Simulation summary

## TlCuMnSe2 [I-4m2]
hybrid DFT (HSE06) results
computed minimum direct band gap: 1.97 eV
computed fundamental gap including spin–orbit effects: 1.68 eV